{"formula": "hydrogenated amorphous silicon, with 10% H (modelled as H12Si108)", "case": "one HF molecule, at one cell's lowest site, centred 2.22 Å from the nearest atom of the undisturbed glass, closest contact H to H 1.47 Å", "xc": "r2SCAN+rVV10", "remark": "not checked against measurements; a learned potential made the glass; for the intact gas, which may also react with the glass", "ΔE_sol (free gas → dissolved state, negative if exothermic) [eV]": -0.32, "zero-point energy (ZPE) contribution to the energy of solution [eV]": 0.04}
{"formula": "CoSi2", "sg": "Fm-3m", "case": "magnesium substitutional on cobalt", "xc": "PBEsol on r2SCAN geometries", "remark": "not checked against measurements", "dissolution energy of Mg with elemental bulk Mg and Co as reference states [eV]": 3.86}
{"formula": "SiO2 in non-crystalline form", "case": "one H2 molecule, lowest-energy site in one cell, centered 3.12 Å from the nearest atom of the pristine glass, shortest contact H–O 2.80 Å", "xc": "PBE0-D3(BJ) on r2SCAN+rVV10 geometries", "remark": "not checked against measurements; a learned potential made the glass", "ΔE_sol (free gas → dissolved state, negative if exothermic) [eV]": -0.14}
{"formula": "TaC", "sg": "Fm-3m", "case": "zinc substitutional on carbon", "xc": "r2SCAN meta-GGA", "remark": "not checked against measurements", "Zn impurity formation energy, referenced to bulk Zn and diamond [eV]": 4.34}
{"formula": "interstitial Mo in amorphous Zr2Al2O7", "case": "q = +2, midgap Fermi level, mean over the most stable site in each supercell", "xc": "r2SCAN meta-GGA", "remark": "not checked against measurements; a learned potential made the glass", "insertion energy relative to bulk Mo [eV]": 1.44, "solution energy referenced to the isolated Mo atom [eV]": -4.18}
{"formula": "TiAl3", "sg": "I4/mmm", "case": "interstitial Cl, most stable site, Cl next to 3 Al and 2 Ti, host Al displaced off the lattice sites, Cl taken from Cl2 gas", "xc": "r2SCAN meta-GGA", "remark": "not checked against measurements", "energy of solution ΔE_sol (ZPE not included) [eV]": 3.68, "ZPE-corrected solution energy [eV]": 3.73}
{"formula": "Ta2C", "sg": "P-3m1", "case": "copper substitutional on tantalum, chemical-potential range limited by precipitation of the pure elements or by vacancies forming spontaneously, without other compounds as competing phases", "xc": "PBEsol on r2SCAN geometries", "remark": "not checked against measurements", "solution energy of Cu under Ta-rich conditions, relative to bulk Cu [eV]": 3.48, "solution energy of Cu under C-rich conditions, relative to bulk Cu [eV]": 2.48}
{"formula": "Ti5Si3", "sg": "P63/mcm", "case": "oxygen in an interstitial position, energetically preferred site, O with 6 neighboring Ti, referenced to O2 gas", "xc": "RPBE on rescaled r2SCAN geometries", "remark": "not checked against measurements", "energy of solution ΔE_sol (ZPE not included) [eV]": -4.84, "heat of solution with the ZPE correction calculated in r2SCAN [eV]": -4.82}